Calculations on Pt3IrGe2Si2 [Pm] with DFT (PBEsol) yield a smallest first-neighbour distance of iridium of 2.399 Å and a longest Ir bond length in the first coordination shell of 2.971 Å.
With DFT (PBEsol), we obtain for Mn2IrCo [C2/m] (remark: not the ground state) a smallest first-neighbour distance of iridium of 2.513 Å and a longest Ir bond length in the first coordination shell of 2.560 Å.
With DFT (PBE), we obtain for La2Ir2Ga3Sb3 [Cm] a smallest first-neighbour distance of iridium of 2.433 Å and a longest Ir bond length in the first coordination shell of 2.621 Å.
With r2SCAN meta-GGA, we obtain for IrNi3Si4 [Cc] a smallest first-neighbour distance of iridium of 2.343 Å and a longest Ir bond length in the first coordination shell of 2.452 Å.